aqueous H2O2/HCl oxidation of the edge SiF2-Si bond on an H-terminated Si10 cage representing Si(100), 3 more H2O in the explicit shell, preassociated etchant at 1 mol/L, alternative to the lowest route, oxidation in one elementary step
functional: r²SCAN-D4/SMD//B3LYP-D4
remark: this method missed its lab check
largest free energy barrier at 25 °C measured from the reactants or any preceding minimum: 46.7 kJ mol⁻¹

wet-etch step in which OH⁻(aq) breaks the Si-Si bond of SiF3-Si(SiH3)(GeH3)2 (cluster model of SiGe), associative attack at 1 molar etchant, with 3 more water molecules included explicitly
functional: ωB97M-V/SMD//B3LYP-D4
remark: this method missed its lab check
largest free energy barrier at 25 °C measured from the reactants or any preceding minimum: 49.3 kJ mol⁻¹
log10 k (Eyring, per bond, k in s⁻¹, 25 °C, 1 M etchant): 4.2